DFT results

When cubic Zn4STe3 in P-43m is calculated with DFT-r2SCAN, the crystal density is 5.373 g cm⁻³, the avg. NN distance r_NN is 2.490 Å, the cell parameter a is 5.935 Å and the average distance from the Zn site to its 4 nearest neighbors is 2.573 Å. When coesite (SiO2) (+2% equibiaxial strain in (100), other strain components zero) is calculated with DFT-r2SCAN, the avg. NN distance r_NN is 1.622 Å, the minimum first-shell distance around Si is 1.618 Å and the maximum first-shell bond length around silicon is 1.631 Å. When orthorhombic Na2CoSe2 in Ibam (up-up-down spin configuration) is calculated with DFT-r2SCAN, the electronic DOS in a window of about ±0.4 eV centered on the Fermi energy is 0.432 states/eV per atom, the spin polarization P close to the Fermi level is -30.80 %, the largest on-site spin moment is 2.288 μ_B and the relative energy vs. the run started with all spins parallel is -6.203 meV per Co atom. When orthorhombic Pb4SSe2Te in F222 (biaxial ε_∥ = +3%, (110) plane) is calculated with DFT-r2SCAN, the volume per atom is 31.4 A^3/atom.